Computed values

r2SCAN gives CuAlTeS (space group #24) (remark: signs depend on the cell's orientation) an electronic contribution to the electro-optic coefficient r52 of -0.02 pm/V, an electronic contribution to the electro-optic coefficient r41 of -0.02 pm/V and an electronic contribution to the electro-optic coefficient r63 of -0.02 pm/V.

r2SCAN+U gives BaCo(SO4)2 (space group #2) (300 K) a Λ_median of heat-carrying phonons of 2.8 nm and a κ-weighted median phonon relaxation time of 1.3 ps.

r2SCAN + spin-orbit coupling gives InGaCr2O6 (space group R3) a magnetocrystalline anisotropy constant of 0.018 MJ/m³ and a magnetic anisotropy energy (MAE) of 0.0059 meV per magnetic atom.

r2SCAN predicts that Y5Ir2Pb (space group #140) has an electric field gradient Vzz at Ir of -12.4 ×10²¹ V/m², a η of the EFG at Ir of 0.37, an Ir NQCC (absolute value) of 244 MHz, a highest ν_NQR(Ir) of 125 MHz, an electric field gradient Vzz at Pb of -7.12 ×10²¹ V/m² and a η of the EFG at Pb of 0.00.